{"formula": "Ni₅Ga₆", "sg": "C2/m, monoclinic", "case": "neutral Ni vacancy (V_Ni) (site 2 of 3), simulation box of 33 atoms", "xc": "r2SCAN meta-GGA", "density of states within about 0.4 eV of the Fermi level [states/eV per atom]": 0.401}
{"formula": "Ti5TaIr2", "sg": "P-4m2", "xc": "HSE06 hybrid DFT", "density of states within about 0.4 eV of the Fermi level [states/eV per atom]": 0.744}
{"formula": "MgYPd₂", "sg": "P4/mmm, tetragonal", "case": "Sn substitutional on Mg (Sn_Mg), site fraction 1/8", "xc": "DFT (PBEsol)", "density of states within about 0.4 eV of the Fermi level [states/eV per atom]": 0.434}
{"formula": "Hf₅TiN₆", "sg": "P6̄m2, hexagonal", "case": "Bi substitutional on Hf (Bi_Hf) (site 3 of 3), site fraction 1/20", "xc": "r2SCAN+SOC", "density of states within about 0.4 eV of the Fermi level [states/eV per atom]": 0.252}